Cr1 Nb1 S4 in #187, -1.2% biaxial strain in the (0001) plane by r2SCAN+rVV10 (remark: doubtful) → volume 18 Å³/atom
C3 Ge1 Pb4 in #115, -1% biaxial strain in the (001) plane by GGA-PBEsol → density of states within about 0.2 eV of the Fermi level 0.178 states/eV per atom, mean in-plane stress, positive in tension -0.944 GPa